Calculations on a Sc interstitial defect in diamond cubic Si (Fd-3m, #227) (charge +1, spin 1, about C3v symmetry, nucleus: Si with 4 Si at 2.35 to 2.48 Å and 1 Sc at 2.77 Å, 2.77 Å from the atom with the most spin, mean of 3 alike) with r²SCAN on HSE06 geometries (remark: the ground state is unsure; the isotropic part lacks core polarization) yield an isotropic ²⁹Si hyperfine coupling a of 2.65 MHz and an axial ²⁹Si hyperfine coupling b (A∥ = a + 2b) of -1.77 MHz.